First-principles data

CaNi3Ag2 [Cmmm]
functional: r2SCAN
electronic DOS in a window of about ±0.4 eV centered on the Fermi energy: 1.006 states/eV per atom

NbTi5O12 [C2/m], neutral V_O (site 4 of 5), cell size N_atoms = 36
functional: PBEsol
electronic DOS in a window of about ±0.4 eV centered on the Fermi energy: 0.492 states/eV per atom

Y4Ru4Ga [C2/m]
functional: r2SCAN
electronic DOS in a window of about ±0.4 eV centered on the Fermi energy: 0.745 states/eV per atom

SrLa5In4 [P4/mmm], Cd_In (site 2 of 2), 1 out of 16
functional: r2SCAN+rVV10
electronic DOS in a window of about ±0.4 eV centered on the Fermi energy: 0.955 states/eV per atom

Mg4IrRhSn2 [P-6m2], Co_Rh, 1 out of 4
functional: PBEsol
electronic DOS in a window of about ±0.4 eV centered on the Fermi energy: 0.419 states/eV per atom

Cs2NaVI6 [P-3m1], neutral Ar_i, cell size N_atoms = 30
functional: PBEsol
electronic DOS in a window of about ±0.4 eV centered on the Fermi energy: 0.392 states/eV per atom
spin polarization near the Fermi level: 98.76 %
net μ_spin per cell: 6 Bohr magnetons
largest on-site spin moment: 1.986 Bohr magnetons

RhAl3 [P63/mmc], Si substituting for Al (3-fold site), 1 in 24
functional: PBEsol
electronic DOS in a window of about ±0.4 eV centered on the Fermi energy: 0.261 states/eV per atom

ScAg3Zn2 [P63/mmc], Hf substituting for Sc, 1 in 6
functional: r2SCAN+SOC
electronic DOS in a window of about ±0.4 eV centered on the Fermi energy: 0.486 states/eV per atom

Ti6PtSn [Pm-3]
functional: r2SCAN+SOC
electronic DOS in a window of about ±0.4 eV centered on the Fermi energy: 1.061 states/eV per atom

Zr2TiSi2 [P4/mbm]
functional: LDA
electronic DOS in a window of about ±0.4 eV centered on the Fermi energy: 0.862 states/eV per atom

Sr2PtAuN [P4/mmm], neutral V_Au, cell size N_atoms = 30
functional: LAK
electronic DOS in a window of about ±0.4 eV centered on the Fermi energy: 0.426 states/eV per atom

tin ditelluride [P63mc]
functional: r2SCAN
electronic DOS in a window of about ±0.4 eV centered on the Fermi energy: 0.418 states/eV per atom

La2RhNiB2N2 [P-4m2], Al_B, 25% Al doping
functional: HISS
electronic DOS in a window of about ±0.4 eV centered on the Fermi energy: 0.244 states/eV per atom

SrNi2Si2N [I4/mmm], La_Sr, 1 out of 5
functional: optB86b-vdW
electronic DOS in a window of about ±0.4 eV centered on the Fermi energy: 0.368 states/eV per atom

FeIr3 [Pm-3m], Al_Fe, 1 out of 8
functional: r2SCAN
electronic DOS in a window of about ±0.4 eV centered on the Fermi energy: 0.875 states/eV per atom
spin polarization near the Fermi level: 20.92 %
net μ_spin per cell: 25.48 Bohr magnetons
largest on-site spin moment: 3.245 Bohr magnetons

YPd4Al3 [R-3m], Ge_Al (7-fold site), 1 out of 12
functional: HSE06
electronic DOS in a window of about ±0.4 eV centered on the Fermi energy: 0.332 states/eV per atom

NbCoP [P31m], neutral Co vacancy, 27-atom cell
functional: PBEsol
electronic DOS in a window of about ±0.4 eV centered on the Fermi energy: 0.799 states/eV per atom

BaEu2NiO5 [Immm], La_Ba, 1 out of 4
functional: PBEsol
electronic DOS in a window of about ±0.4 eV centered on the Fermi energy: 1.587 states/eV per atom
spin polarization near the Fermi level: 91.08 %
largest on-site spin moment: 6.258 Bohr magnetons

BaPt2Cd4 [P42/mnm]
functional: r2SCAN+D3(BJ)-ATM
electronic DOS in a window of about ±0.4 eV centered on the Fermi energy: 0.328 states/eV per atom

MgPtPdAg [Pmmm], neutral Pt_Ag, cell size N_atoms = 32
functional: HISS
electronic DOS in a window of about ±0.4 eV centered on the Fermi energy: 0.306 states/eV per atom

Ge3Si3C4 [Imm2], Ga substituting for Ge (site 1 of 3), 1 in 15
functional: LDA
electronic DOS in a window of about ±0.4 eV centered on the Fermi energy: 0.113 states/eV per atom

rhombohedral elemental bismuth
functional: SCAN+rVV10
remark: doubtful
electronic DOS in a window of about ±0.4 eV centered on the Fermi energy: 0.184 states/eV per atom

CrCo2Zn2 [I4/mmm]
functional: HISS
electronic DOS in a window of about ±0.4 eV centered on the Fermi energy: 0.398 states/eV per atom

Ti2Ga [I4/mmm], neutral Ga_Ti, cell size N_atoms = 27
functional: r2SCAN+SOC
electronic DOS in a window of about ±0.4 eV centered on the Fermi energy: 0.656 states/eV per atom

Cs2WOCl5 [I4mm]
functional: SCAN+rVV10
remark: doubtful: the average over energy may be far from the value at the Fermi level itself, and can even change the other way
electronic DOS in a window of about ±0.4 eV centered on the Fermi energy: 0.292 states/eV per atom

CaIrB [C2/m]
functional: TASK
electronic DOS in a window of about ±0.4 eV centered on the Fermi energy: 0.228 states/eV per atom

monoclinic barium iridium trioxide [C2/m]
functional: SOGGA
electronic DOS in a window of about ±0.4 eV centered on the Fermi energy: 0.474 states/eV per atom
spin polarization near the Fermi level: -10.57 %
largest on-site spin moment: 0.567 Bohr magnetons

Nb2IrPdSi2 [Pmc21], Zn substituting for Si (site 1 of 2), 1 in 8
functional: PBEsol
electronic DOS in a window of about ±0.4 eV centered on the Fermi energy: 0.466 states/eV per atom

TaSn4S7Se3 [P3m1], In_Sn (site 3 of 4), 1 out of 12
functional: r2SCAN+D3(BJ)
electronic DOS in a window of about ±0.4 eV centered on the Fermi energy: 0.214 states/eV per atom

BaPtBiO6 [P312], S_O, 1 out of 18
functional: HSE12s
remark: doubtful: the cells may differ in a second way, such as a distortion that only some of them made, so their differences needn't come from the stated change
electronic DOS in a window of about ±0.4 eV centered on the Fermi energy: 0.192 states/eV per atom

ZrCu6Ga6 [C2/m]
functional: BEEF-vdW
electronic DOS in a window of about ±0.4 eV centered on the Fermi energy: 0.262 states/eV per atom

wolfram, La_W, 1 out of 32
functional: HSE06
electronic DOS in a window of about ±0.4 eV centered on the Fermi energy: 0.348 states/eV per atom